Calculated properties

Task: estimate the r2SCAN+rVV10 result for (Al, F) co-doped anatase TiO2 (1 Al_Ti + 1 F_O in 16 f.u.) (lowest arrangement found, stress-free) (remark: this method missed its lab check; these methods wrongly put other TiO2 phases below rutile).
Answer: ΔE_tot w.r.t. the rutile-type phase 13.6 meV per formula unit

Task: estimate the PBEsol result for the α-PbO2 form of TiO2 co-doped on the Ti sublattice with 1 In and 1 Ta per 8 formula units (lowest arrangement found, stress-free) (remark: the same calculation in r2SCAN+rVV10 missed its lab check; these methods wrongly put other TiO2 phases below rutile; the α-PbO2-type cell's phonons weren't tested).
Answer: ΔE_tot w.r.t. the rutile-type phase -40.9 meV per formula unit

Task: estimate the r2SCAN+rVV10 result for an anatase cell of 8 TiO2 units with 2 Ga and 2 Ta occupying Ti positions (lowest arrangement found, stress-free) (remark: this method missed its lab check; these methods wrongly put other TiO2 phases below rutile).
Answer: ΔE_tot w.r.t. the rutile-type phase 32.2 meV per formula unit

Q: What does PBEsol give for α-PbO2-like TiO2 with 1 Ti → Zn and 1 O vacancy per 8-formula-unit cell (lowest arrangement found, stress-free) (remark: the same calculation in r2SCAN+rVV10 missed its lab check; these methods wrongly put other TiO2 phases below rutile; the α-PbO2-type cell's phonons weren't tested)?
A: The ΔE_tot w.r.t. the rutile-type phase is 5.6 meV per formula unit.

Q: What does LDA give for the α-PbO2 form of TiO2 co-doped on the Ti sublattice with 1 Al and 1 Sb per 8 formula units (lowest arrangement found, stress-free) (remark: the same calculation in r2SCAN+rVV10 missed its lab check; these methods wrongly put other TiO2 phases below rutile; the α-PbO2-type cell's phonons weren't tested)?
A: The ΔE_tot w.r.t. the rutile-type phase is -12.7 meV per formula unit.

Q: What does HSE06 on r2SCAN+rVV10 geometries give for the anatase polymorph of TiO2 with 1 O-site vacancy and substitution of 2 Ti by Nd per 12 formula units (lowest arrangement found, stress-free) (remark: the same calculation in r2SCAN+rVV10 missed its lab check; the rutile cell is partly reconstructed; the rutile cell can't hold a distortion that may lower it; the anatase cell is partly reconstructed; these methods wrongly put other TiO2 phases below rutile)?
A: The ΔE_tot w.r.t. the rutile-type phase is -115.6 meV per formula unit.

Q: What does LDA give for anatase TiO2 with 2 Al for Ti and 1 O vacancy in 12 formula units (one quasi-random cell, stress-free) (remark: the same calculation in r2SCAN+rVV10 missed its lab check; these methods wrongly put other TiO2 phases below rutile)?
A: The ΔE_tot w.r.t. the rutile-type phase is -35.3 meV per formula unit.

Q: What does HSE06 on r2SCAN+rVV10 geometries give for lanthanum- and fluorine-doped TiO2 of the α-PbO2 type (2 La in place of titanium and 2 F in place of oxygen in 8 formula units) (lowest arrangement found, stress-free) (remark: the same calculation in r2SCAN+rVV10 missed its lab check; the rutile cell is partly reconstructed; the α-PbO2-type cell is partly reconstructed; these methods wrongly put other TiO2 phases below rutile; the α-PbO2-type cell's phonons weren't tested)?
A: The ΔE_tot w.r.t. the rutile-type phase is -146.8 meV per formula unit.

Q: What does HSE06 on r2SCAN+rVV10 geometries give for brookite TiO2 with 2 Er for Ti and 1 O vacancy in 16 formula units (lowest arrangement found, stress-free) (remark: the same calculation in r2SCAN+rVV10 missed its lab check; the rutile cell can't hold a distortion that may lower it; these methods wrongly put other TiO2 phases below rutile; the brookite cell's phonons weren't tested)?
A: The ΔE_tot w.r.t. the rutile-type phase is -51.2 meV per formula unit.

Task: estimate the PBEsol result for anatase TiO2 with 2 Gd for Ti and 1 O vacancy in 8 formula units (lowest arrangement found, stress-free) (remark: the same calculation in r2SCAN+rVV10 missed its lab check; the anatase cell is probably only metastable; the anatase cell is partly reconstructed; these methods wrongly put other TiO2 phases below rutile).
Answer: ΔE_tot w.r.t. the rutile-type phase -112.0 meV per formula unit

Task: estimate the PBEsol result for baddeleyite-type TiO2 with 5 Zr for Ti in 8 formula units (one quasi-random cell, stress-free) (remark: not checked against measurements; these methods wrongly put other TiO2 phases below rutile; the baddeleyite-type cell's phonons weren't tested).
Answer: ΔE_tot w.r.t. the rutile-type phase -108.4 meV per formula unit

Q: What does r2SCAN+rVV10 give for (Ta, N) co-doped anatase TiO2 (1 Ta_Ti + 1 N_O in 8 f.u.) (lowest arrangement found, stress-free) (remark: this method missed its lab check; these methods wrongly put other TiO2 phases below rutile)?
A: The ΔE_tot w.r.t. the rutile-type phase is -11.6 meV per formula unit.

Q: What does LDA give for the α-PbO2 form of TiO2 co-doped on the Ti sublattice with 1 Mg and 1 W per 8 formula units (lowest arrangement found, stress-free) (remark: the same calculation in r2SCAN+rVV10 missed its lab check; these methods wrongly put other TiO2 phases below rutile; the α-PbO2-type cell's phonons weren't tested)?
A: The ΔE_tot w.r.t. the rutile-type phase is -29.5 meV per formula unit.

Task: estimate the PBEsol result for the α-PbO2 form of TiO2 co-doped on the Ti sublattice with 4 Sc and 4 Sb per 8 formula units (lowest arrangement found, stress-free) (remark: the same calculation in r2SCAN+rVV10 missed its lab check; these methods wrongly put other TiO2 phases below rutile; the α-PbO2-type cell's phonons weren't tested).
Answer: ΔE_tot w.r.t. the rutile-type phase -9.8 meV per formula unit

Task: estimate the LDA result for an anatase cell of 16 TiO2 units with 1 Mg and 2 Ta occupying Ti positions (lowest arrangement found, stress-free) (remark: the same calculation in r2SCAN+rVV10 missed its lab check; the rutile cell can't hold a distortion that may lower it; these methods wrongly put other TiO2 phases below rutile).
Answer: ΔE_tot w.r.t. the rutile-type phase -19.4 meV per formula unit

Task: estimate the HSE06 on r2SCAN+rVV10 geometries result for brookite TiO2 with 1 Ca for Ti and 1 O vacancy in 16 formula units (lowest arrangement found, stress-free) (remark: the same calculation in r2SCAN+rVV10 missed its lab check; the rutile cell can't hold a distortion that may lower it; these methods wrongly put other TiO2 phases below rutile; the brookite cell's phonons weren't tested).
Answer: ΔE_tot w.r.t. the rutile-type phase -72.4 meV per formula unit

Q: What does HSE06 on r2SCAN+rVV10 geometries give for tantalum- and nitrogen-doped TiO2 of the α-PbO2 type (2 Ta in place of titanium and 2 N in place of oxygen in 8 formula units) (lowest arrangement found, stress-free) (remark: the same calculation in r2SCAN+rVV10 missed its lab check; these methods wrongly put other TiO2 phases below rutile; the α-PbO2-type cell's phonons weren't tested)?
A: The ΔE_tot w.r.t. the rutile-type phase is -8.3 meV per formula unit.

Task: estimate the HSE06 on r2SCAN+rVV10 geometries result for α-PbO2-type TiO2 with 2 W for Ti and 1 Ti vacancy in 8 formula units (lowest arrangement found, stress-free) (remark: the same calculation in r2SCAN+rVV10 missed its lab check; these methods wrongly put other TiO2 phases below rutile; the α-PbO2-type cell's phonons weren't tested).
Answer: ΔE_tot w.r.t. the rutile-type phase 45.8 meV per formula unit

Q: What does LDA give for α-PbO2-type TiO2 with 1 Y for Ti and 1 F for O in 8 formula units (lowest arrangement found, stress-free) (remark: the same calculation in r2SCAN+rVV10 missed its lab check; the α-PbO2-type cell is partly reconstructed; these methods wrongly put other TiO2 phases below rutile; the α-PbO2-type cell's phonons weren't tested)?
A: The ΔE_tot w.r.t. the rutile-type phase is -46.8 meV per formula unit.

Task: estimate the PBEsol result for α-PbO2-like TiO2 with 2 Ti → Er and 1 O vacancy per 12-formula-unit cell (lowest arrangement found, stress-free) (remark: the same calculation in r2SCAN+rVV10 missed its lab check; the rutile cell can't hold a distortion that may lower it; the α-PbO2-type cell is partly reconstructed; these methods wrongly put other TiO2 phases below rutile; the α-PbO2-type cell's phonons weren't tested).
Answer: ΔE_tot w.r.t. the rutile-type phase -66.9 meV per formula unit

Task: estimate the r2SCAN+rVV10 result for anatase-type TiO2 containing 2 interstitial H and 1 Ti-site Sr for every 16 formula units (lowest arrangement found, stress-free) (remark: this method missed its lab check; the rutile cell can't hold a distortion that may lower it; these methods wrongly put other TiO2 phases below rutile).
Answer: ΔE_tot w.r.t. the rutile-type phase -19.5 meV per formula unit

Task: estimate the r2SCAN+rVV10 result for Si-substituted anatase TiO2 (1 Si on Ti sites per 8 formula units) (stress-free) (remark: this method missed its lab check; these methods wrongly put other TiO2 phases below rutile).
Answer: ΔE_tot w.r.t. the rutile-type phase 5.3 meV per formula unit

Q: What does r2SCAN+rVV10 give for anatase-type TiO2 with 1 Mg on the Ti sublattice and 1 Mg in interstitial positions per 16 formula units (lowest arrangement found, stress-free) (remark: this method missed its lab check; the rutile cell can't hold a distortion that may lower it; these methods wrongly put other TiO2 phases below rutile)?
A: The ΔE_tot w.r.t. the rutile-type phase is 6.9 meV per formula unit.

Task: estimate the HSE06 on r2SCAN+rVV10 geometries result for scandium- and chlorine-doped TiO2 of the α-PbO2 type (2 Sc in place of titanium and 2 Cl in place of oxygen in 8 formula units) (lowest arrangement found, stress-free) (remark: the same calculation in r2SCAN+rVV10 missed its lab check; the α-PbO2-type cell is partly reconstructed; these methods wrongly put other TiO2 phases below rutile; the α-PbO2-type cell's phonons weren't tested).
Answer: ΔE_tot w.r.t. the rutile-type phase -3.7 meV per formula unit